| compound | space group | theory | density [g/cm³] | cohesive energy [eV/atom] |
|---|---|---|---|---|
| NaAgMoO4 | Cmcm | r2SCAN meta-GGA | 4.65 | 4.76 |